DFT results

With AM05, we obtain for CsRbLi4BiSb (Pmm2) an energy of mixing from CsRbLi4Sb2 and CsRbLi4Bi2 in the Pmm2 structure of 0.339 meV/atom.